First-principles data

monoclinic Bi₂Ba₂O₂Se₃ (space group C2/m) by r²SCAN -> formation energy per atom -1.71 eV per atom
orthorhombic CdPd₂Ca₂ (space group Immm) by WC -> density of electronic states g(E) within roughly 0.2 eV on either side of the Fermi level 0.409 states/eV per atom
rhombohedral PbCdF₆ (space group R3̄) by LDA -> volume 14.0 Å³/atom
rhombohedral Sn₂AlNaO₆ (space group R3) by SCAN -> formation energy per atom -2.23 eV per atom
MgHgO2 (space group R-3m) by DD-RSH-CAM -> computed min. direct gap 4.846 eV
orthorhombic ordered Sn₀.₅Ge₀.₅AsSe (space group Pnna) by HSE06+D3(BJ) -> computed E_g 2.10 eV
orthorhombic SrPb₃O₄ (space group Cmmm) by HISS -> computed E_g 0.75 eV
tetragonal InTlCuAgTe₄ (space group I4̄) by B3LYP -> computed E_g 0.30 eV